Calculated properties

tetragonal Ba2Fe2OS2F2 in I4/mmm, neutral vacant O site (VO), 36-atom cell, from the pure elements by r2SCAN meta-GGA => defect formation energy 4.00 eV
tetragonal CuAl7 in P4/mmm, neutral Cu-on-Al antisite defect (CuAl) (site 4 of 4), 32-atom cell, Al-rich by DFT-LDA (remark: doubtful: it includes the strain energy of another functional's geometry) => defect formation energy -0.09 eV
BaCoSe2O8 in R-3, neutral O vacancy (4-fold site), 36-atom cell, from the pure elements by r2SCAN+rVV10 (remark: doubtful: it includes the strain energy of another functional's geometry) => defect formation energy 1.58 eV
rhombohedral Hf4VC5 in R-3m, neutral vanadium-on-Hf antisite defect (site 2 of 2), 30-atom cell, from the pure elements by r2SCAN meta-GGA => defect formation energy 1.75 eV
orthorhombic magnesium metasilicate (MgSiO3) in Imm2, neutral Mg-on-Si antisite defect (MgSi) (site 1 of 2), 30-atom cell, from the pure elements by r2SCAN+rVV10 (remark: doubtful: it includes the strain energy of another functional's geometry) => defect formation energy 5.52 eV
Pt4Cu2Al9 in P3m1, neutral Pt vacancy (site 1 of 4), 45-atom cell, from the pure elements by MACE-MPA-0 (machine-learned potential) => defect formation energy 3.11 eV
triclinic ordered InAs0.5Sb0.5 in P1, neutral vacant Sb site (VSb) (site 2 of 2), 32-atom cell, from the pure elements by r2SCAN meta-GGA => defect formation energy 2.58 eV
monoclinic Pt4SSe4Te3 in Cm, neutral vacant Pt site (VPt) (next to 5 Se and 1 Te), 24-atom cell, from the pure elements by rev-vdW-DF2 (remark: doubtful: it includes the strain energy of another functional's geometry) => defect formation energy 2.19 eV
rhombohedral SrPd2Ga in R-3m, neutral vacant Ga site (VGa) (site 1 of 2), 48-atom cell, from the pure elements by r2SCAN+D3(BJ)-ATM => defect formation energy 2.20 eV
trigonal Ga4Al2As3Sb3 in P3m1, neutral vacant Al site (VAl) (next to 3 As and 1 Sb), 36-atom cell, from the pure elements by r2SCAN+rVV10 (remark: doubtful: it includes the strain energy of another functional's geometry) => defect formation energy 3.63 eV
tetragonal Fe2Ge3 in P-4c2, neutral vacant Fe site (VFe) (site 3 of 3), 40-atom cell, Ge-rich by r2SCAN meta-GGA => defect formation energy 1.63 eV
tetragonal SrMgAl3 in I-4m2, neutral vacant Sr site (VSr), 45-atom cell, from the pure elements by r2SCAN meta-GGA => defect formation energy 3.11 eV
tetragonal ordered Hf0.5Zr0.5O2 in I41/a, neutral vacant O site (VO), 24-atom cell, from the pure elements by DFT-LDA (remark: doubtful: it includes the strain energy of another functional's geometry) => defect formation energy 6.98 eV
trigonal Ti2Pt2Se5Te3 in P3m1, neutral Te self-interstitial (Te_i), 36-atom cell, from the pure elements by r2SCAN+D3(BJ) (remark: doubtful: it includes the strain energy of another functional's geometry) => defect formation energy 1.22 eV
Cd4GeSiO8 in P2/m, neutral Ge interstitial, 28-atom cell, from the pure elements by r2SCAN meta-GGA (remark: doubtful) => defect formation energy 5.54 eV
cubic RbVN2 in Fd-3m, neutral vacant vanadium site (Va_V), 32-atom cell, from the pure elements by r2SCAN+D3(BJ) => defect formation energy 12.23 eV
MgCu5 in R32, neutral H interstitial, 24-atom cell, Mg-rich by r2SCAN meta-GGA (remark: doubtful) => defect formation energy 0.26 eV
CdHg3S2Te2 in R3m, neutral Hg-on-Cd antisite, 32-atom cell, from the pure elements by HSE06 hybrid DFT (remark: doubtful: it includes the strain energy of another functional's geometry) => defect formation energy 0.63 eV
orthorhombic WMo11 in Immm, neutral vacant Mo site (VMo) (site 2 of 5), 24-atom cell, W-rich by PET-OMat-S (machine-learned potential) => defect formation energy 3.06 eV
triclinic ordered Mg0.75Zn0.25Ga in P-1, neutral O interstitial (O_i), 32-atom cell, from the pure elements by BEEF-vdW (remark: doubtful: it includes the strain energy of another functional's geometry) => defect formation energy -3.71 eV
tetragonal RbIn4 in I4/mmm, neutral In-on-Rb antisite defect (InRb), 25-atom cell, In-rich by PET-MAD-S 1.6 (machine-learned potential) => defect formation energy 0.43 eV
trigonal Cd4Zn2Se5Te in P3m1, neutral Zn-on-Cd antisite defect (ZnCd) (site 3 of 4), 36-atom cell, from the pure elements by HSE06 hybrid DFT => defect formation energy -0.30 eV
orthorhombic Rh4Cu2B3 in Amm2, neutral B-on-Rh antisite defect (BRh) (site 3 of 4), 36-atom cell, from the pure elements by MACE-MPA-0 (machine-learned potential) => defect formation energy 3.03 eV
tetragonal HfMoSb in I4/mmm, neutral Hf-on-Mo antisite defect (HfMo), 30-atom cell, from the pure elements by PET-OMat-S (machine-learned potential) => defect formation energy 0.28 eV
rhombohedral Cs2K2HgAs2 in R-3m, neutral Hg-on-As antisite defect (HgAs), 28-atom cell, from the pure elements by DFT (PBEsol) => defect formation energy 1.63 eV
monoclinic MgCoZn12 in C2/m, neutral vacant Zn site (VZn) (site 2 of 4), 28-atom cell, from the pure elements by r2SCAN meta-GGA => defect formation energy 0.40 eV
triclinic Sc3Hf4Zr4 in P-1, neutral vacant Hf site (VHf) (next to 2 Hf, 5 Sc and 5 Zr), 44-atom cell, from the pure elements by PET-MAD-S 1.6 (machine-learned potential) => defect formation energy 1.73 eV
monoclinic K2AcBiSe4 in P2/m, neutral Se self-interstitial (Se_i), 32-atom cell, from the pure elements by DFT (PBEsol) => defect formation energy 0.56 eV
CaY3Ag4 in P4/mmm, neutral C interstitial, 32-atom cell, from the pure elements by PET-OMAD-S (machine-learned potential) => defect formation energy 0.95 eV
ordered PtSe1.5Te0.5, neutral vacant Pt site (VPt) (next to 5 Se and 1 Te) in a sheet, 24-atom cell, from the pure elements by SevenNet-l3i5 (machine-learned potential) (remark: doubtful: it includes the strain energy of another functional's geometry) => defect formation energy 2.22 eV
cubic BaCuSi in P213, neutral Cu-on-Si antisite defect (CuSi), 24-atom cell, from the pure elements by HSE06 hybrid DFT (remark: doubtful: it includes the strain energy of another functional's geometry) => defect formation energy 0.55 eV
hexagonal W2MoSe2Te4 in P-6m2, neutral Se-on-Mo antisite defect (SeMo), 36-atom cell, from the pure elements by DFT-LDA (remark: doubtful: it includes the strain energy of another functional's geometry) => defect formation energy 3.78 eV